DFT results

| formula | symmetry | system | theory | remark | result |
|---|---|---|---|---|---|
| zinc-blende BN | - | substitutional hydrogen impurity at the nitrogen site (H_N) | r2SCAN | - | Q_Bader(H), q = +2 -0.45 e; Q_Bader(H), q = +1 -0.62 e; Q_Bader(H), q = 0 -0.71 e; Q_Bader(H), q = -2 0.46 e |
| a-Al₂O₃ between two Mo(110) contacts (6.2 extra O/nm²) | - | Mo vacancy (0.3 Å outside the electrode's outer plane; nearest its centre are O at 2.5 Å, O at 2.5 Å and O at 2.6 Å) in a stack | PBEsol on r2SCAN geometries | atoms' shifts narrowly missed their lab check; one small model of the interface; the stack has a lower, rebuilt form | initial-state contribution to the defect-induced Al 2p binding-energy shift of an atom 3.5 Å from the defect's center -0.50 eV; initial-state contribution to the defect-induced O 1s binding-energy shift of an atom 3.7 Å from the defect's center -0.06 eV |
| 4H-SiC | - | aluminum-carbon pair (Al_Si–Cᵢ), 4H, k site of the Si sublattice, charge state 0 with S = 1/2, near-Cs symmetry | DD-PBE0 on HSE06 geometries | - | spin population summed over all Al atoms 0.00 electrons; spin population summed over all C atoms 0.76 electrons; spin population summed over all Si atoms 0.24 electrons |
| NH₂/NH-terminated amorphous Si₃N₄ (4.3 NH₂/nm², 4.3 NH/nm²) | - | reaction N-H* + Ru(tmm)(CO)3 → N-Ru(CO)3(tmm·H)* (Ru(tmm)(CO)3 = tricarbonyl(trimethylenemethane)ruthenium) at a full inhibitor layer of acetic acid (bound by AcOH + NH2* → C2H3O2* + NH3; 4.3 per nm²), A = 1.16 nm², P = 10 Pa | transition-state theory on ωB97M-V//r2SCAN+rVV10 | not checked against measurements; its edge-sharing tetrahedra may be unusually reactive; one patch of a glass that a learned potential made; other bonds change too; the slab has a lower form; with estimated vibrations | lg(k/s⁻¹) for the reaction starting from the adsorbed state, 250 °C -14.2 |
| Pca2₁ HfO₂ with 6.25% Al on cation sites, compensated by vacancies on 1.56% of O sites | - | (001) layer strained biaxially by 0%, random alloy modelled by a single Hf₃₀Al₂O₆₃ SQS, no domain walls, long axis as 1 and polarization direction as 3, fluorite taken as the nonpolar reference | r2SCAN | not checked against measurements | stiffness coefficient C11 323 GPa; stiffness coefficient C22 396 GPa; stiffness coefficient C33 409 GPa; stiffness coefficient C23 133 GPa; stiffness coefficient C13 95 GPa; stiffness coefficient C12 123 GPa |
| GaN | - | substitutional lithium impurity at the gallium site (Li_Ga), charge 0, spin 1, about Cs symmetry, nucleus: Ga with 4 N at 1.92 to 1.94 Å, 1.94 Å from the atom with the most spin, mean of 3 alike | PBEsol on HSE06 geometries | - | e²qQ/h for ⁶⁹Ga 9.71 MHz; Voronoi spin population of the atom -0.001 electrons |
| reaction SiH₃N(CH₃)₂* → N(CH₃)₂* + SiH₃* on Ru/Si-terminated CsCl-type RuSi(110) | - | - | r2SCAN+rVV10//rev-vdW-DF2 | not checked against measurements | reaction energy for separately adsorbed reactants and products 0.72 eV |
| m-HfO₂ | - | titanium-vacancy pair (Ti_Hf–V_O), charge +1, spin 1/2, on the O site with 3 Hf at a mean 2.08 Å, about C1 symmetry, nucleus: Hf with 7 O at 2.04 to 2.24 Å, 3.43 Å from the atom with the most spin | PBEsol on HSE06 geometries | - | Voronoi spin population of the atom 0.002 electrons |
| bare W(110) slab | - | dicarbonyl(cyclopentadienyl)(ethyl)ruthenium adsorbed, 1.13 nm² supercell | transition-state theory on optB88-vdW//r2SCAN+rVV10 | not checked against measurements | Arrhenius E_des for intact molecular desorption at 250 °C 3.68 eV; log10 of the rate constant for non-dissociative desorption in s⁻¹ at 150 °C -22.9; log10 of the rate constant for non-dissociative desorption in s⁻¹ at 250 °C -14.5; log10 of the rate constant for non-dissociative desorption in s⁻¹ at 350 °C -8.8; log10 of the rate constant for non-dissociative desorption in s⁻¹ at 450 °C -4.8 |
| Ru(acac)3 adsorbed on Mo(110), with half a layer of O in threefold hollows (2×1) | - | molecular adsorption, coverage 0.55 nm⁻² | r2SCAN+rVV10 | partly dissociated, with a bond stretched by over 18% | net QTAIM charge of the adsorbate -0.06 e; change in work function on adsorption (ΔΦ) -1.42 eV; absolute value of the Hirshfeld magnetic moment on the adsorbate 0.86 Bohr magnetons |
| RuSb | Pnma, #62 | - | HSE06 | not checked against measurements; this method has a lower state, which isn't used | ρ₀λ product along a (constant mean free path approximation) 16.6 ×10⁻¹⁶ Ω m²; ρ₀λ product along b (constant mean free path approximation) 9.75 ×10⁻¹⁶ Ω m²; (ρ₀λ)_c, constant mean free path 15.9 ×10⁻¹⁶ Ω m²; orientation-averaged ρ₀λ figure of merit in the constant-mean-free-path approximation 13.3 ×10⁻¹⁶ Ω m² |
| O₂ dissociation (O₂* → 2 O*) on Rh(111) with 1.9 preadsorbed Cp ligands per nm² | - | surface cell area 1.57 nm² | RPBE//rev-vdW-DF2 | - | transition-state energy relative to the adsorbed reactant 0.09 eV; reverse Ea relative to isolated adsorbed products 2.46 eV |
| an O vacancy with 2 N in place of 2 O beside it near the interface of amorphous SiO2 on amorphous InGaZnO4 (model 2) | - | 0.5 Å into the amorphous InGaZnO4 from interface 2 | HSE06 | one site in one model; the defect moves or rebonds away from this site; a lower structure may be missing; includes a wider rearrangement of the stack; an unsure charge correction; not checked against measurements | reaction energy of passivation referenced to N₂ and O₂ molecules (exothermic < 0), Fermi level at amorphous InGaZnO₄ mid-gap 6.11 eV |
| gas-phase reaction CH3F → CH2F + H | - | - | a collision-limit estimate on PBE0-D3(BJ) with Lindemann falloff | not checked against measurements | log10 of the upper-bound rate coefficient in s⁻¹ (300 °C, 100 Pa N₂ buffer gas) -23.7 |
| one Ti atom on free-standing graphene with a single C vacancy, at 4% biaxial tension | - | - | HSE06+rVV10 on r2SCAN+rVV10 geometries | the same calculation in r2SCAN+rVV10 missed its lab check | binding energy at the most stable site, relative to the free atom (positive = bound) 8.69 eV; energy of the most strongly bound site measured from the adatom state on the pristine sheet -6.83 eV |
| the reaction CCHCCHO* + O* → CCHCCO* + OH* on Ru(10-11) | - | - | rev-vdW-DF2 | not checked against measurements | reaction energy for separately adsorbed reactants and products 0.51 eV |
| Al(N(CH₃)₂)Cl/Al₃Ti(110) (Al termination) | - | - | rev-vdW-DF2 | - | shortest Al–Ti bond length between adsorbate and surface 2.63 Å; shortest bond from adsorbate Al to surface Al 2.78 Å; shortest N–Al bond length between adsorbate and surface 2.03 Å; Al–N bond length in the adsorbate 1.97 Å; C–N bond length in the adsorbate 1.48 Å; Al–Cl bond length in the adsorbate 2.17 Å |
| two-atom system of uncharged P and V in free space | - | for the lowest-energy unrestricted determinant found | scalar-relativistic MP2 | unlike r2SCAN's | net number of unpaired spins at a separation of 0.8 Å 0.00; net number of unpaired spins at a separation of 0.9 Å 2; net number of unpaired spins at a separation of 1 Å 2; net number of unpaired spins at a separation of 1.4 Å 2; net number of unpaired spins at a separation of 1.8 Å 0.00 |
| unmodified copper (111) | - | ordered monolayer of C6H6O (R-OH → RO* + ½ H2, R = phenyl), grafting density 4.55 molecules/nm², 2 per simulation cell | optB88-vdW on rev-vdW-DF2 geometries | this kind of calculation missed its lab check; such changes were mostly too negative; noisy by about 0.05 eV | Φ_coated − Φ_uncoated -0.82 eV |
| amorphous ternary oxide containing gallium and zinc in a mole ratio of 1 to 1 | - | O atom (bonded to 4 Zn at 1.90 to 2.08 Å), quenched structure 1, no defects | LAK on r2SCAN geometries | such values missed their lab check; a learned potential made the glass | ¹⁷O NMR quadrupolar coupling parameter C_Q 1.66 MHz |
| non-crystalline In–Ga–Zn oxide with [In]:[Ga]:[Zn] = 2:1:2 | - | O atom (neighbours Zn at 2.02 Å (which has 3 O), Zn at 2.09 Å (4 O), In at 2.15 Å (5 O), In at 2.18 Å (6 O); 2.74 Å from the defect) at an O vacancy (charge +1; the missing O was bonded to 1 In and 3 Zn; nearest metals Zn at 1.6 Å, Zn at 1.9 Å, In at 2.5 Å, Zn at 3.2 Å and Zn at 3.5 Å) | r2SCAN | not checked against measurements; a learned potential made the glass; this form is never the stable one in HSE06 | ¹⁷O Fermi contact term -35.1 MHz; smallest-magnitude principal component of the oxygen-17 hyperfine interaction -30.0 MHz; principal ¹⁷O hyperfine coupling constant of intermediate magnitude -30.1 MHz; ¹⁷O hyperfine principal value (largest in magnitude) -45.0 MHz |
| amorphous InGaZnO₄ with a low mass density of 5.53 g cm⁻³ | - | O atom (bonded to 1 In and 3 Zn; 3.54 Å from the defect) at interstitial H (charge +1; as a hydroxyl; nearest metals In at 2.6 Å, In at 2.7 Å, Zn at 2.8 Å, Zn at 3.0 Å and In at 3.1 Å) | r2SCAN | not checked against measurements; a learned potential made the glass; without the cell's charged background, about 0.2 eV higher per unit of positive charge; with the core hole its sign may differ | initial-state O 1s core-level shift (CLS) from the mean O binding energy in the defect-free film 0.08 eV; initial-state O 1s core-level shift (CLS) from the same atom's binding energy in the pristine structure 0.05 eV |
| wurtzite AlN with Lu on 25% of the cation sites | - | stress-free, one quasi-random Al36Lu12N48 cell, lowest unconstrained path found for polarization reversal in 48 formula units | r2SCAN | not checked against measurements | polarization reversal barrier 68.0 meV per formula unit |
| ZnCl + rearranged OAc⁺ + 2e⁻ channel in the electron ionization of gas-phase ZnCl(OAc) | - | - | PBE0-D3(BJ)//ωB97X-D3(BJ) | not checked against measurements | thermochemical threshold Eth(0 K) 12.00 eV |
| NF₃ adsorbed on the α-quartz SiO₂ (0001) surface (9.7 geminal silanols nm⁻²) | - | molecular adsorption, coverage 0.70 nm⁻² | rev-vdW-DF2//r2SCAN+rVV10 | the same calculation in r2SCAN+rVV10 missed its lab check | E_ads (negative for stable adsorption) -0.14 eV |
| the gas-phase reaction RuCp2 + Si(NH2)4 → Ru(NHSi(NH2)3)Cp + CpH | - | second reactant: a molecular model of an amino group; surface modeled: silicon nitride | transition-state theory with Eckart tunneling on ωB97M-V//ωB97X-D3(BJ) | not checked against measurements; another of the model's groups binds in the highest saddle, which may lie too low | log10 of the high-pressure-limit rate constant (cm³ molecule⁻¹ s⁻¹) at 100 °C -42.6; log10 of the high-pressure-limit rate constant (cm³ molecule⁻¹ s⁻¹) at 200 °C -36.7; log10 of the high-pressure-limit rate constant (cm³ molecule⁻¹ s⁻¹) at 300 °C -32.8; log10 of the high-pressure-limit rate constant (cm³ molecule⁻¹ s⁻¹) at 400 °C -30.1 |
| gas-phase dissociative ionization e⁻ + Zr(NH2)2(NMe2)2 → Zr(NH2)2(NMe2)⁺ + NMe2 + 2 e⁻ | - | - | PBE0-D3(BJ)//ωB97X-D3(BJ) | not checked against measurements | thermochemical threshold Eth(0 K) 9.06 eV |
| amorphous In-Zn oxide (In:Zn = 1:5) | - | Zn atom (bonded to 4 O; 3.59 Å from the defect) at interstitial H (charge -1; as a hydroxyl; nearest metals Zn at 2.4 Å, Zn at 2.5 Å, In at 2.6 Å, Zn at 2.7 Å and In at 2.9 Å) | r2SCAN | not checked against measurements; a learned potential made the glass; it may ionize in a larger cell; metals trap two of the electrons, and in HSE06 such forms are almost never as stable as charge +1; without the cell's charged background, about 0.2 eV higher per unit of positive charge; with the core hole its sign may differ | initial-state Zn 1s core-level shift (CLS) from the mean Zn binding energy in the defect-free film 0.17 eV; initial-state Zn 1s core-level shift (CLS) from the same atom's binding energy in the pristine structure 0.02 eV |
| the gas-phase ion-pair formation e⁻ + SiMe2(NEtMe) → SiMe2⁻ + NEtMe⁺ (rearranged) + e⁻ | - | - | PBE0-D3(BJ)//ωB97X-D3(BJ) | not checked against measurements | thermochemical threshold Eth(0 K) 7.67 eV |
| gas-phase reaction Cu(hfac)2 → Cu(hfac) + hfac | - | hfac: hexafluoroacetylacetonate | a collision-limit estimate on ωB97M-V//PBE0-D3(BJ) with Lindemann falloff | not checked against measurements | log10 of the upper-bound rate coefficient in s⁻¹ (300 °C, 100 Pa N₂ buffer gas) -6.3 |
| amorphous Ta₂O₅ film surface with an areal OH density of 4.7/nm² | - | reaction O-H* + HfCp(NMe2)3 → O-Hf(C5H5)(NMe2)2* + HNMe2 (HfCp(NMe2)3 = (cyclopentadienyl)tris(dimethylamido)hafnium), A = 1.27 nm², P = 10 Pa | transition-state theory on ωB97M-V//r2SCAN+rVV10 | r2SCAN+rVV10 missed its lab check on sticking probabilities; an upper limit; no saddle was found; one patch of a glass that a learned potential made; the slab has a lower form | log10 of the probability of reaction per gas-surface collision at 250 °C 0.0 |
| Ge:As (Fd-3m, [As] = 2.0×10²⁰ cm⁻³, 0.463% of Ge sites) | - | periodically doped with neutral impurities, r2SCAN cell parameters from before doping, excluding SOC, CB edge read at the L point | TASK on r2SCAN geometries | not checked against measurements | impurity scattering potential for electrons (rms matrix element times cell volume) at q = 1.11 Å⁻¹ and 0.03 eV from the conduction band edge 120 eV Å³ |